DFT results

According to DFT (r2SCAN), In2SnSe4 [C2/m] has a mean atomic volume of 27.5 Å^3/atom. According to r2SCAN+D3(BJ), orthorhombic FH3K2Mg [Immm] has a mean atomic volume of 15.1 Å^3/atom.